Simulation summary

We ran PBE on a (010)-oriented Sn2CuPd surface (Pnnm) (t_film = 3.5 Å) and found that its specific surface energy is 0.7 J/m^2. We ran PET-MAD-S 1.6 (machine-learned potential) on In2AlPSb2 (P3m1) and found that its K_0 is 52 GPa. We ran PBE+D3(BJ) on a 2D form of ordered GaTe0.5Se0.5 (P3m1) (3L) (remark: doubtful) and found that its E_vac − E_VBM is 5.4 eV. When a 2D form of BP (P63/mmc) (3L) is calculated with rVV10, the conduction-band effective mass is 0.06 m_0. We ran PBEsol on Ni2CuAl3 (Cmmm) and found that its ΔH_f is -0.5 eV/atom. We ran TPSS on YScTa2O8 (P2) and found that its calculated bandgap energy is 4.2 eV. When the (100) surface of LaScGe (I4/mmm) (8.6 Å film) is calculated with PBEsol, the DOS within ~0.2 eV of E_F is 1.511 states/eV per atom. When the (010) surface of HfWO4 (Cmmm) (7.0 Å film) is calculated with r²SCAN, the DOS within ~0.2 eV of E_F is 0.496 states/eV per atom.